1. Sn2Ge6Se7Te (Pm), neutral Ge vacancy (V_Ge) (site 3 of 6), cell size N_atoms = 32: r²SCAN+rVV10 (remark: doubtful: the cells may differ in a second way, such as a distortion that only some of them made, so their differences needn't come from the stated change) calculated gap between filled and empty levels 0.160 eV
2. CdHg3ZnSe5 (Imm2): DFT (r2SCAN) calculated gap between filled and empty levels 0.026 eV